Simulation summary

MnCoP in Pnma was studied in DFT (r2SCAN), where its quadrupole coupling size (Co) equals 8.81 MHz, its highest NQR line (Co) equals 1.88 MHz, its field gradient Vzz (P) equals 1.49 ×10²¹ V/m² and its field gradient's asymmetry (P) equals 0.81.
Within r2SCAN + spin-orbit coupling, Rb2KZrOF5 in I4mm is found to have a r2SCAN gap with the coupling of 5.32 eV.
CrRu<sub>2</sub> in Cm was studied in DFT (r2SCAN), where its nearest neighbours (Cr–Ru) equals 2.60 Å and its nearest neighbours (Ru–Ru) equals 2.63 Å.
As2Te2O9 in Cc was studied in DFT (r2SCAN), where its elastic constant (C11) equals 131 GPa, its elastic constant (C12) equals 43.5 GPa, its elastic constant (C13) equals 24.9 GPa, its elastic constant (C22) equals 91.2 GPa, its elastic constant (C23) equals 35.0 GPa and its elastic constant (C33) equals 64.3 GPa.